Computed values

Within r2SCAN meta-GGA, Cs3RbTe2 [P-4m2] (at 0.5 GPa) (remark: without LO-TO splitting) is found to have a highest phonon wavenumber at q = 0 (without LO–TO splitting) of 86 cm-1.

Within PET-OMAD-S (machine-learned potential), magnesium zinc oxide (Mg4Zn3O7) [I4/mmm, #139] is found to have a stiffness matrix element C44 of 119.2 GPa, a ν_VRH of 0.255, a longitudinal sound speed in the polycrystalline material of 7.788 km/s, a S-wave velocity of the polycrystalline material of 4.469 km/s and a ΘD (elastic) of 697.1 K.